Calculations on the reaction Si-H* + Mo(cht)(CO)3 → Si-Mo(CO)3(cht·H)* (Mo(cht)(CO)3 = tricarbonyl(cycloheptatriene)molybdenum) on 2×1-reconstructed Si(100) with both atoms of each dimer terminated by one H apiece (1.18 nm² supercell) with r2SCAN+rVV10 (remark: this method missed its lab check on barriers) yield an E_TS − E_IS, with the adsorbed state as initial state (IS) of 1.09 eV and a ΔE‡ relative to the separated reactants of 0.54 eV.
Calculations on the etch step (*O)3Si(CH3) + O(g) → (*O)3Si(CH2•) + OH(g) (O• taking H) on α-cristobalite SiO2(101) with 4.9 single silanols per nm² (1.63 nm² cell) with ωB97M-V//r2SCAN+rVV10 (remark: r2SCAN+rVV10 missed its lab check on barriers; semilocal DFT tends to lower or remove radicals' barriers) yield a forward activation barrier starting from the adsorbed reactant of 0.31 eV, a saddle-point energy relative to the separated reactants of 0.16 eV, a transition-state energy relative to the adsorbed products of 0.49 eV and an effective activation energy E_a,eff (largest uphill climb from any state to a later one, desorption included) of 0.42 eV.